First-principles data

dissociation of adsorbed MoOF2 into adsorbed MoF2 and O on Mo(321)
functional: optB88-vdW//rev-vdW-DF2
remark: this method puts whole depositions too far uphill
ΔE of reaction with adsorbates at infinite separation: -0.17 eV

clean (0001) facet of Ru, reaction C2H5S* + H2 → EtSH + H* at a full inhibitor layer of ethanethiol (bound by EtSH → C2H5S* + ½ H2; 6.3 per nm²), in-plane cell area 1.57 nm²
functional: rev-vdW-DF2//r2SCAN+rVV10
remark: r2SCAN+rVV10 missed its lab check on layers' densities and losses
E(adsorbed products) − E(separated reactants): 0.34 eV
E(separated products) − E(separated reactants): 0.86 eV
desorption energy E_des of the gas-phase product: 0.52 eV

amorphous SiO2 with 4.1 OH per 100 Å² of surface, reaction [C2H3O2]* + Ta(NMe2)5 → NMe2* + [C2H3O2]Ta(NMe2)4 (Ta(NMe2)5 = pentakis(dimethylamido)tantalum) at a full inhibitor layer of acetic acid (bound by AcOH + OH* → C2H3O2* + H2O; 3.4 per nm²), less one molecule per cell,, in-plane cell area 1.45 nm²
functional: ωB97M-V//r2SCAN+rVV10
remark: not checked against measurements; one patch of a glass that a learned potential made; the separated products may be too high; the slab has a lower form
E(separated products) − E(separated reactants): -0.38 eV

clean (110) facet of W, reaction C6H6N* + NH3 → aniline + NH2* at a full inhibitor layer of aniline (bound by aniline → C6H6N* + ½ H2; 2.0 per nm²), in-plane cell area 1.48 nm²
functional: RPBE//r2SCAN+rVV10
remark: r2SCAN+rVV10 missed its lab check on layers' densities and losses; the reference surface relaxed to a lower form
E(adsorbed products) − E(separated reactants): 0.67 eV
E(separated products) − E(separated reactants): 0.01 eV
desorption energy E_des of the gas-phase product: -0.66 eV